Simulation summary

Calculations on MoF2* → MoF* + F* on Mo(110) already carrying 10.7 × 10¹⁴ C adatoms/cm² (in-plane cell area 1.12 nm²) with RPBE//rev-vdW-DF2 (remark: the surface itself rearranges; the layer rearranges into a lower form than its reference; the layer has a lower arrangement that the search missed; the layer rearranges into a higher form than its reference, and a lower one may exist; may include a further rebuilding of the surface; the saddle is mainly another motion than the bond's breaking) yield a reverse activation barrier from the separately adsorbed products of 0.22 eV.
Calculations on H_i–H_i in monoclinic hafnium(IV) oxide [No. 14] (charge 0, C1 symmetry, local vibrational mode: the 3rd highest of 4, a rattling of H2 mixed with its rotation, which is far from harmonic) with PBEsol at r2SCAN's lattice yield a harmonic wavenumber of 1053 cm-1.